Computed values

Rh₂PtSb (space group P4/mmm); DFT (r2SCAN); average Bader volume of Rh: 14.9 Å³; average Bader volume of Pt: 17.2 Å³; average Bader volume of Sb: 15.1 Å³
C₁₀H₁₂Cl₄CoN₂ (space group P1̄); r2SCAN+rVV10; average Bader volume of N: 13.2 Å³; average Bader volume of H: 5.4 Å³; average Bader volume of Co: 12.7 Å³; average Bader volume of C: 10.9 Å³; average Bader volume of Cl: 33.3 Å³
PtTlH4 (space group C2/c); DFT (r2SCAN); average Bader volume of Pt: 20.7 Å³; average Bader volume of Tl: 34.2 Å³; average Bader volume of H: 7.2 Å³
Ta₂NbMo₃ (space group P4/mmm); DFT (r2SCAN); average Bader volume of Ta: 15.6 Å³; average Bader volume of Nb: 15.0 Å³; average Bader volume of Mo: 17.9 Å³
rock-salt ZnSe; DFT (r2SCAN); average Bader volume of Zn: 12.2 Å³; average Bader volume of Se: 25.3 Å³
La₃YMg (space group C2/m); DFT (r2SCAN); average Bader volume of La: 36.5 Å³; average Bader volume of Y: 31.8 Å³; average Bader volume of Mg: 30.8 Å³
Cr₂S₃ (space group P1̄); DFT (r2SCAN); average Bader volume of Cr: 9.5 Å³; average Bader volume of S: 22.1 Å³
La5CTe4 (space group I4); r2SCAN+rVV10; average Bader volume of La: 24.4 Å³; average Bader volume of C: 24.6 Å³; average Bader volume of Te: 41.7 Å³
CaFe2O4 (space group Pnma); r2SCAN+U; average Bader volume of Ca: 10.8 Å³; average Bader volume of Fe: 7.7 Å³; average Bader volume of O: 12.1 Å³
C2H8Fe2N8O7S4 (space group P-1); r2SCAN+rVV10; average Bader volume of Fe: 11.6 Å³; average Bader volume of C: 6.2 Å³; average Bader volume of O: 16.5 Å³; average Bader volume of N: 14.8 Å³; average Bader volume of H: 2.9 Å³; average Bader volume of S: 22.2 Å³
P₄S₆ (space group P2₁/c); r2SCAN+rVV10; average Bader volume of P: 17.0 Å³; average Bader volume of S: 27.8 Å³
Ca₅Ga₂Sn (space group I4/mcm); DFT (r2SCAN); average Bader volume of Ca: 17.3 Å³; average Bader volume of Ga: 42.4 Å³; average Bader volume of Sn: 67.8 Å³
Sc₄Ag₃Au (space group P4/mmm); DFT (r2SCAN); average Bader volume of Sc: 11.8 Å³; average Bader volume of Ag: 27.4 Å³; average Bader volume of Au: 28.7 Å³
La2PdAu3Ge4 (space group P-4m2); DFT (r2SCAN); average Bader volume of La: 22.2 Å³; average Bader volume of Pd: 20.0 Å³; average Bader volume of Au: 23.7 Å³; average Bader volume of Ge: 17.8 Å³
Fe₄OF₇ (space group Cm); r2SCAN+U; average Bader volume of Fe: 9.3 Å³; average Bader volume of O: 14.3 Å³; average Bader volume of F: 13.3 Å³
K₂LaPuSe₄ (space group P2/m); r2SCAN+rVV10; average Bader volume of K: 21.7 Å³; average Bader volume of La: 22.2 Å³; average Bader volume of Pu: 22.1 Å³; average Bader volume of Se: 40.0 Å³
Cu₂PdSiTe₄ (space group I4̄2m); r2SCAN+rVV10; average Bader volume of Cu: 16.4 Å³; average Bader volume of Pd: 23.6 Å³; average Bader volume of Si: 17.4 Å³; average Bader volume of Te: 33.0 Å³
Hf₃NbRu₂ (space group P4/mmm); DFT (r2SCAN); average Bader volume of Hf: 14.3 Å³; average Bader volume of Nb: 21.8 Å³; average Bader volume of Ru: 21.4 Å³
AlMo₄S₈ (space group R3m); DFT (r2SCAN); average Bader volume of Al: 5.4 Å³; average Bader volume of Mo: 12.8 Å³; average Bader volume of S: 22.2 Å³
SrLa₃Ru (space group Pm3̄m); DFT (r2SCAN); average Bader volume of Sr: 30.0 Å³; average Bader volume of La: 40.5 Å³; average Bader volume of Ru: 35.2 Å³
Sr₂PtSi₂ (space group C2/m); DFT (r2SCAN); average Bader volume of Sr: 20.2 Å³; average Bader volume of Pt: 29.4 Å³; average Bader volume of Si: 26.1 Å³
Pd12GaSn3 (space group P4/mmm); DFT (r2SCAN); average Bader volume of Pd: 16.0 Å³; average Bader volume of Ga: 12.2 Å³; average Bader volume of Sn: 15.4 Å³
CsLi₂BS₃ (space group Pnma); DFT (r2SCAN); average Bader volume of Cs: 39.0 Å³; average Bader volume of Li: 3.7 Å³; average Bader volume of B: 4.5 Å³; average Bader volume of S: 37.1 Å³
Sc₅Te₃ (space group P6₃/mcm); DFT (r2SCAN); average Bader volume of Sc: 14.6 Å³; average Bader volume of Te: 36.3 Å³
kukharenkoite-(Ce) (Ba₂Ce(CO₃)₃F); r2SCAN+U; average Bader volume of Ba: 23.4 Å³; average Bader volume of Ce: 16.9 Å³; average Bader volume of C: 3.2 Å³; average Bader volume of O: 14.2 Å³; average Bader volume of F: 14.7 Å³
CaLa₂VO₆ (space group P2₁/c); r2SCAN+U; average Bader volume of Ca: 10.7 Å³; average Bader volume of La: 18.3 Å³; average Bader volume of V: 6.8 Å³; average Bader volume of O: 13.3 Å³
Na₂Ti₃O₇ (space group P2₁/m); DFT (r2SCAN); average Bader volume of Na: 9.0 Å³; average Bader volume of Ti: 7.0 Å³; average Bader volume of O: 15.1 Å³
BaNi2InSn (space group P4/nmm); DFT (r2SCAN); average Bader volume of Ba: 25.5 Å³; average Bader volume of Ni: 18.5 Å³; average Bader volume of In: 23.6 Å³; average Bader volume of Sn: 25.2 Å³
C4H5NO2S2 (space group P212121); r2SCAN+rVV10; average Bader volume of C: 7.3 Å³; average Bader volume of H: 4.3 Å³; average Bader volume of O: 16.5 Å³; average Bader volume of N: 12.7 Å³; average Bader volume of S: 26.4 Å³
Sr2CaCu3O6 (space group P4/mmm); r2SCAN+U; average Bader volume of Sr: 17.2 Å³; average Bader volume of Ca: 10.9 Å³; average Bader volume of Cu: 13.8 Å³; average Bader volume of O: 12.9 Å³
Al₄(P₂S₆)₃ (space group C2); r2SCAN+rVV10; average Bader volume of Al: 5.0 Å³; average Bader volume of P: 10.7 Å³; average Bader volume of S: 27.2 Å³
SrCuPuO₅ (space group C2/c); r2SCAN+U; average Bader volume of Sr: 18.0 Å³; average Bader volume of Cu: 11.7 Å³; average Bader volume of Pu: 13.7 Å³; average Bader volume of O: 15.3 Å³